{"compound": "F-43m GaP containing 7.7×10²⁰ cm⁻³ of C_Ga defects (3.12% of Ga sites)", "system": "periodically doped with neutral impurities, r2SCAN cell parameters from before doping, excluding SOC", "method": "DFT (r2SCAN)", "remark": "not checked against measurements", "calculated change in the band gap on doping (between the host-like band edges) [eV]": -0.059}
{"compound": "cubic SrTiO3 (Pm-3m) with La on 3.7% of the Sr sites (6.2×10²⁰ cm⁻³)", "system": "periodic array of neutral dopants, at the undoped r2SCAN lattice, no spin-orbit coupling", "method": "TASK on r2SCAN geometries", "remark": "the same calculation in HSE06 missed its lab check; forms that distort the whole host were lower", "calculated change in the band gap on doping (between the host-like band edges) [eV]": 0.079}
{"compound": "Lu-substituted In2O3 (Ia-3, 1.56% of In atoms replaced, dopant density 4.8×10²⁰ cm⁻³)", "system": "charge-neutral periodic doping, site bonded to 6 oxygen atoms, cell fixed to the undoped r2SCAN lattice, dopant site symmetry 2, no spin-orbit interaction", "method": "DFT (r2SCAN)", "remark": "the same calculation in HSE06 missed its lab check; another form is close in energy, and other methods may prefer it", "calculated change in the band gap on doping (between the host-like band edges) [eV]": 0.048}
{"compound": "Cl-doped wurtzite CdSe (P6₃mc) with Cl on 2.78% of the Se sites (4.9×10²⁰ cm⁻³)", "system": "non-SOC calculation, ordered array of charge-neutral dopants, undoped r2SCAN+rVV10 cell parameters", "method": "TASK on r2SCAN geometries", "remark": "the same calculation in HSE06 missed its lab check", "calculated change in the band gap on doping (between the host-like band edges) [eV]": -0.048}
{"compound": "F-43m AlSb containing 5.4×10²⁰ cm⁻³ of Ge_Sb defects (3.12% of Sb sites)", "system": "non-SOC calculation, ordered array of charge-neutral dopants, undoped r2SCAN+rVV10 cell parameters", "method": "TASK on r2SCAN geometries", "remark": "the same calculation in HSE06 missed its lab check", "calculated change in the band gap on doping (between the host-like band edges) [eV]": -0.037}
{"compound": "rutile GeO2 (P42/mnm) containing 1.5×10²¹ cm⁻³ substitutional Cl on O sites (2.08% site fraction)", "system": "periodically doped with neutral impurities, r2SCAN cell parameters from before doping, excluding SOC", "method": "HSE06 on r2SCAN geometries", "remark": "this method missed its lab check", "calculated change in the band gap on doping (between the host-like band edges) [eV]": -0.151}
{"compound": "anatase TiO2 (I41/amd) with Cl/(Cl+O) = 0.781% (4.6×10²⁰ cm⁻³)", "system": "dopants neutral and periodically arranged, cell fixed at undoped r2SCAN, Wyckoff site symmetry m, no SOC", "method": "LAK on r2SCAN geometries", "remark": "the same calculation in HSE06 missed its lab check; another form is close in energy, and other methods may prefer it", "calculated change in the band gap on doping (between the host-like band edges) [eV]": 0.052}
{"compound": "α-Ga2O3 (R-3c) with a 3.12% Nb fraction on the Ga sublattice (1.3×10²¹ cm⁻³)", "system": "periodically doped with neutral impurities, r2SCAN cell parameters from before doping, excluding SOC", "method": "DFT (r2SCAN)", "remark": "the same calculation in HSE06 missed its lab check; dopant states pin the Fermi level, so the carrier count is an estimate", "calculated change in the band gap on doping (between the host-like band edges) [eV]": 0.137}
{"compound": "Bi-doped ZnO (P63mc, 6.25% of Zn sites substituted, 2.6×10²¹ cm⁻³)", "system": "periodically doped with neutral impurities, r2SCAN cell parameters from before doping, excluding SOC", "method": "TASK on r2SCAN geometries", "remark": "the same calculation in HSE06 missed its lab check", "calculated change in the band gap on doping (between the host-like band edges) [eV]": 0.434}
{"compound": "Ge (Fd-3m) doped with 1.56 at.% substitutional Be (6.8×10²⁰ cm⁻³)", "system": "periodic dopants in the neutral charge state, undoped r2SCAN lattice vectors, spin-orbit effects omitted, bottom of the conduction band taken at L", "method": "TASK on r2SCAN geometries", "remark": "the same calculation in HSE06 missed its lab check; the band edge that is followed isn't the host's outermost in this method", "calculated change in the band gap on doping (between the host-like band edges) [eV]": -0.048}
{"compound": "β-Ga2O3 (C2/m) with 4.17% Ta occupancy of the Ga sublattice (N_Ta = 1.6×10²¹ cm⁻³)", "system": "neutral dopant in a periodic supercell, site coordinated by 6 O, undoped r2SCAN lattice parameters, Cs site symmetry, without SOC", "method": "LAK on r2SCAN geometries", "remark": "the same calculation in HSE06 missed its lab check", "calculated change in the band gap on doping (between the host-like band edges) [eV]": 0.056}
{"compound": "GaAlAs2 (P-4m2) at a substitutional Si doping level of 1.4×10²¹/cm³ (6.25% of As positions)", "system": "ordered-alloy model without spin-orbit coupling, periodic arrangement of neutral dopant atoms, undoped bulk r2SCAN cell dimensions", "method": "LAK on r2SCAN geometries", "remark": "the same calculation in HSE06 missed its lab check", "calculated change in the band gap on doping (between the host-like band edges) [eV]": -0.097}